Calculated properties

CaS₂C₂O₆F₆ (space group No. 148) (-1.2% (0001) biaxial strain) was studied in rev-vdW-DF2, where its electron effective mass equals 0.93 mₑ. Ba₅As₂OTe (space group No. 123) was studied in r2SCAN meta-GGA, where its electron effective mass equals 0.33 mₑ. Within HSE06 hybrid DFT, BaSrScSbO6 (space group R3) is found to have an electron effective mass of 0.58 mₑ. As₂S₂Se (space group No. 166) ((0001)-plane biaxial strain: +1.5%, cell clamped out of plane) was studied in r2SCAN+D3(BJ), where its electron effective mass equals 0.19 mₑ. ZnBeGe₂N₄ (space group No. 39) was studied in r2SCAN meta-GGA, where its electron effective mass equals 0.25 mₑ. Mg₂BaSi₂O₇ (space group No. 15) (-1% axial strain in the [100] direction) was studied in r2SCAN meta-GGA, where its electron effective mass equals 0.43 mₑ. Within r2SCAN meta-GGA, TiLaNO₂ (space group No. 24) ((001)-plane biaxial strain: +3%, cell clamped out of plane) is found to have an electron effective mass of 1.08 mₑ. When unstrained InSe (phase not stated) is measured, the electron mass is 0.143 m_e. indium monoselenide (space group No. 12) (-1% (100) biaxial strain) was studied in rVV10 (remark: doubtful: it relaxed to a cell whose proportions differ from the given one's by over 8%), where its electron effective mass equals 0.21 mₑ. Within DFT (PBEsol), Bi₂AgS₃Cl (space group No. 11) is found to have an electron effective mass of 0.32 mₑ. Within HSE06+D3, C7H7IN2S (space group P-1) (at 2 GPa) is found to have an electron effective mass of 2.43 mₑ. Within GLLB-SC, SnIn₂PbO₆ (space group No. 148) (under 6 GPa) is found to have an electron effective mass of 0.34 mₑ. ordered Ca₀.₈Sr₀.₂Te (space group No. 166) was studied in DFT (PBEsol), where its electron effective mass equals 0.34 mₑ. CaSbO₃ (space group No. 148) (in the unit cell of CaBiO₃) was studied in r2SCAN+D3(BJ), where its electron effective mass equals 0.47 mₑ. Within r2SCAN meta-GGA, Hg₃PI₃ (space group No. 6) (in the unit cell of Hg₃AsI₃) is found to have an electron effective mass of 0.11 mₑ. ytterbium oxysulfide (space group No. 164) (under 3 GPa) was studied in LAK, where its electron effective mass equals 0.68 mₑ. Tl2SnCl6 (space group Fm-3m) (-1.5% biaxial strain in the (001) plane) was studied in DFT (PBEsol), where its electron effective mass equals 0.40 mₑ.